A neutral Bi atom on As's site in clean GaAs(111)B-2×2 (1.66 nm² cell) was studied in r2SCAN+rVV10 (remark: this method missed its lab check), where its E_seg, L5 → adatom position (negative if favorable) equals -1.23 eV, its E_seg (atomic layer 5 → adatom-bearing site in layer 1, negative = favorable) equals -0.31 eV, its segregation energy from the fifth atomic layer to a threefold top-layer site (negative if favourable) equals -0.64 eV and its relative energy of the impurity in the third vs. the fifth atomic layer (negative if the third is more stable) equals -0.07 eV. A neutral N atom on As's site in clean (2×2)-reconstructed GaAs(111)B surface (cell cross-section 1.66 nm² parallel to the surface) was studied in rev-vdW-DF2//r2SCAN+rVV10 (remark: r2SCAN+rVV10 missed its lab check), where its E_seg, L5 → adatom position (negative if favorable) equals 0.72 eV, its E_seg (atomic layer 5 → adatom-bearing site in layer 1, negative = favorable) equals 0.06 eV, its segregation energy from the fifth atomic layer to a threefold top-layer site (negative if favourable) equals -0.12 eV and its relative energy of the impurity in the third vs. the fifth atomic layer (negative if the third is more stable) equals -0.42 eV. Within RPBE//r2SCAN+rVV10, a neutral B atom on In's site in clean InN(0001)-2×2 with In adatoms (1.30 nm² cell) (remark: r2SCAN+rVV10 missed its lab check; includes a rearrangement of the surface) is found to have an E_seg, L5 → adatom position (negative if favorable) of 0.71 eV and an E_seg (atomic layer 5 → adatom-bearing site in layer 1, negative = favorable) of -1.73 eV.